According to DFT-PBEsol, orthorhombic Au3 Bi2 Sb1 in Cmcm, No. 63 has an elastic-constant Debye temperature TD of 146.5 K.
At the DFT-HSE06 level, orthorhombic Al1 As2 Ga2 In1 P2 in Fmm2, No. 42 shows a mass density of 4.482 g cm⁻³, a mean distance to the closest neighbouring atom of 2.419 Å, a lattice parameter a of 8.009 Å, a unit cell dimension b of 8.029 Å, a c of 11.36 Å and an avg. distance from Ga to its 4 NNs of 2.429 Å.
According to r²SCAN+D3(BJ)-ATM, orthorhombic Ti-Cu-Ag compound Ti₄CuAg₅ in Amm2, No. 38 (remark: doubtful: it includes the strain energy of another functional's geometry) has an E_f of 0.10 eV atom⁻¹.
At the r²SCAN+D3(BJ) level, a 2D form of trigonal C1 Nb2 S1 Se1 in P3m1, No. 156 (3-layer) shows a cleavage energy Ecl of 0.60 J m-2.